Computed values

scandium trialuminide (Al3Sc) (space group Pm-3m), random distribution of Si on the Al sublattice, mean over directions with stationary atoms, defect-to-lattice-site ratio 2.9:100, or 4% of the aluminum positions; r2SCAN + Kubo-Greenwood on PBEsol geometries (remark: over 15% unsure, as the sampled cells differ; the extrapolation to zero broadening is over 20% unsure); ρ_res: 4.5 μΩ cm; concentration-normalised residual resistivity of the defects: 1.6 μΩ cm per % of sites
zirconium(III) nitride (ZrN) (space group Fm-3m), random distribution of Cu on the Zr sublattice, mean over directions with stationary atoms, defect-to-lattice-site ratio 2.9:100, or 6% of the zirconium positions; PBEsol + Kubo-Greenwood; ρ_res: 15.1 μΩ cm; concentration-normalised residual resistivity of the defects: 5.2 μΩ cm per % of sites
Ru (space group P63/mmc), randomly placed Ag atoms on Ru sites, 3.1 per 100 lattice sites, atoms at rest, averaged over directions; PBEsol + Kubo-Greenwood; ρ_res: 12.0 μΩ cm; concentration-normalised residual resistivity of the defects: 3.8 μΩ cm per % of sites
moly disilicide (MoSi2) (space group I4/mmm), atomic site-swapping disorder, LRO parameter S = 0.50 (S = 1 ordered, S = 0 random), ferromagnetic starting moments, static lattice, direction-averaged, two-current model with spin channels in parallel; r2SCAN + Kubo-Greenwood on PBEsol geometries (remark: not checked against measurements; the true value may be far higher, owing to localization; the host has few or slow carriers, so it may be off severalfold; run without spin, though such a defect may be magnetic; the lattice partly rebuilt itself on relaxing; a cell changed shape, which a film might not allow; this functional tends to overestimate metals' moments; relaxed without spin); ρ_res: 309 μΩ cm
TiSi2 (space group Fddd), randomly placed Zn atoms on Si sites, 11.9 per 100 lattice sites, or 18% of the Si sites, atoms at rest, averaged over directions; LDA + Kubo-Greenwood on PBEsol geometries; ρ_res: 63.9 μΩ cm; concentration-normalised residual resistivity of the defects: 5.4 μΩ cm per % of sites
Cu2Al3 (space group P-3m1), randomly distributed Cu vacancies, mean over directions with stationary atoms, defect-to-lattice-site ratio 6.0:100, or 15% of the copper positions; r2SCAN + Kubo-Greenwood on PBEsol geometries; ρ_res: 18.4 μΩ cm; concentration-normalised residual resistivity of the defects: 3.1 μΩ cm per % of sites
amorphous solid Ni30Al45C25, liquid-quenched, without atomic vibrations; PBEsol + Kubo-Greenwood (remark: the same calculation in r2SCAN missed its lab check on glasses; some light atoms bonded to each other; not fully relaxed; a learned potential made the glass); residual dc resistivity: 238 μΩ cm
copper dialuminide (CuAl2) (space group I4/mcm), random distribution of P on the Al sublattice, mean over directions with stationary atoms, defect-to-lattice-site ratio 11.9:100, or 18% of the aluminum positions; r2SCAN + Kubo-Greenwood on PBEsol geometries (remark: many defects may have changed form on relaxing; not fully relaxed); ρ_res: 67.3 μΩ cm; concentration-normalised residual resistivity of the defects: 5.7 μΩ cm per % of sites
nickel monosilicide (NiSi) (space group Pnma), random distribution of F on the Si sublattice, mean over directions with stationary atoms, defect-to-lattice-site ratio 12.0:100, or 24% of the silicon positions; r2SCAN + Kubo-Greenwood on PBEsol geometries (remark: the lattice partly rebuilt itself on relaxing; a cell changed shape, which a film might not allow; not fully relaxed); ρ_res: 217 μΩ cm; concentration-normalised residual resistivity of the defects: 18 μΩ cm per % of sites
molybdenum (Mo) (space group Im-3m), random distribution of Ni on the Mo sublattice, N_defects/N_sites = 3.0/100, static ions, directional average; LDA + Kubo-Greenwood on PBEsol geometries; ρ_res: 19.5 μΩ cm; concentration-normalised residual resistivity of the defects: 6.5 μΩ cm per % of sites
nickel monoaluminide (NiAl) (space group Pm-3m), random distribution of Nb on the Al sublattice, 6.1 per 100 lattice sites, i.e. 12% of the Al sublattice, ferromagnetic initialization, static lattice, directionally averaged, two-current model; PBEsol + Kubo-Greenwood (remark: spin mixing could raise it); ρ_res: 74.4 μΩ cm; concentration-normalised residual resistivity of the defects: 12 μΩ cm per % of sites
elemental rhodium (Rh) (space group Fm-3m), random distribution of Sb on the Rh sublattice, N_defects/N_sites = 12.0/100, static ions, directional average; r2SCAN + Kubo-Greenwood on PBEsol geometries; ρ_res: 48.0 μΩ cm; concentration-normalised residual resistivity of the defects: 4.0 μΩ cm per % of sites
lutetium monosilicide (LuSi) (space group Cmcm), random distribution of Lu on the Si sublattice, mean over directions with stationary atoms, defect-to-lattice-site ratio 6.2:100, or 12% of the silicon positions; LDA + Kubo-Greenwood on PBEsol geometries (remark: many defects may have changed form on relaxing; a cell changed shape, which a film might not allow); ρ_res: 161 μΩ cm; concentration-normalised residual resistivity of the defects: 26 μΩ cm per % of sites
Al2Ti (space group Cmmm), atomic site-swapping disorder, LRO parameter S = 0.74 (S = 1 ordered, S = 0 random), ferromagnetic starting moments, static lattice, direction-averaged, two-current model with spin channels in parallel; LDA + Kubo-Greenwood on PBEsol geometries (remark: not checked against measurements; spin mixing could raise it; relaxed without spin); ρ_res: 145 μΩ cm
ruthenium monoaluminide (RuAl) (space group Pm-3m), atomic site-swapping disorder, LRO parameter S = 0.75 (S = 1 ordered, S = 0 random), ferromagnetic starting moments, static lattice, direction-averaged, two-current model with spin channels in parallel; LDA + Kubo-Greenwood on PBEsol geometries (remark: not checked against measurements; spin mixing could raise it); ρ_res: 160 μΩ cm
amorphous Ru60Al15O25, melt-quenched, atoms at rest; LDA + Kubo-Greenwood on PBEsol geometries (remark: the same calculation in r2SCAN missed its lab check on glasses; its elements have begun to separate, so it may depend on the cell's size; a learned potential made the glass); residual dc resistivity: 188 μΩ cm
Cu (space group Fm-3m), randomly placed F atoms on Cu sites, 5.8 per 100 lattice sites, atoms at rest, averaged over directions; r2SCAN + Kubo-Greenwood on PBEsol geometries (remark: many defects may have changed form on relaxing); ρ_res: 28.9 μΩ cm; concentration-normalised residual resistivity of the defects: 5.0 μΩ cm per % of sites
W (space group Im-3m), randomly placed Ge atoms on W sites, 3.0 per 100 lattice sites, atoms at rest, averaged over directions; PBEsol + Kubo-Greenwood (remark: spin-orbit coupling, which is left out, would probably raise it); ρ_res: 25.6 μΩ cm; concentration-normalised residual resistivity of the defects: 8.5 μΩ cm per % of sites
amorphous Ni45Al30C25, melt-quenched, atoms at rest; r2SCAN + Kubo-Greenwood on PBEsol geometries (remark: this method missed its lab check on glasses; some light atoms bonded to each other; not fully relaxed; a learned potential made the glass); residual dc resistivity: 202 μΩ cm
iron disilicide (FeSi2) (space group P4/mmm), atomic site-swapping disorder, LRO parameter S = 0.74 (S = 1 ordered, S = 0 random), ferromagnetic starting moments, static lattice, direction-averaged, two-current model with spin channels in parallel; LDA + Kubo-Greenwood on PBEsol geometries (remark: not checked against measurements; spin mixing could raise it; the true value may be far higher, owing to localization; the host has few or slow carriers, so it may be off severalfold; not fully relaxed); ρ_res: 330 μΩ cm
Ni2Al3 (space group P-3m1), random distribution of C on the Ni sublattice, mean over directions with stationary atoms, defect-to-lattice-site ratio 6.0:100, or 15% of the nickel positions; LDA + Kubo-Greenwood on PBEsol geometries (remark: many defects may have changed form on relaxing; a cell changed shape, which a film might not allow); ρ_res: 114 μΩ cm; concentration-normalised residual resistivity of the defects: 19 μΩ cm per % of sites
amorphous solid Ti72B18N10, liquid-quenched, without atomic vibrations; r2SCAN + Kubo-Greenwood on PBEsol geometries (remark: this method missed its lab check on glasses; a learned potential made the glass); residual dc resistivity: 194 μΩ cm
dihafnium silicide (Hf2Si) (space group I4/mcm), atomic site-swapping disorder, direction-averaged, atomic motion neglected, long-range order 0.74, ordered limit 1, random limit 0; r2SCAN + Kubo-Greenwood on PBEsol geometries (remark: not checked against measurements); ρ_res: 188 μΩ cm
amorphous solid Ni36Al54C10, liquid-quenched, without atomic vibrations; PBEsol + Kubo-Greenwood (remark: the same calculation in r2SCAN missed its lab check on glasses; some light atoms bonded to each other; not fully relaxed; a learned potential made the glass); residual dc resistivity: 148 μΩ cm